According to r2SCAN, TiGeSi2O8 [P3m1] (at 20 GPa) has an a-axis length of 5.149 angstrom, a c lattice constant of 8.993 angstrom, a ρ_calc of 2.450 g/cc, a mean NN distance of 1.599 angstrom, a min. Si–1NN distance of 1.554 angstrom and a distance from Si to its farthest first-shell neighbor of 1.563 angstrom.
At the HSE06@PBE level, SnGe₂Si₃N₈ [Pm] (under uniaxial strain of +2% in the [001] direction) shows a calculated energy gap of 3.62 eV.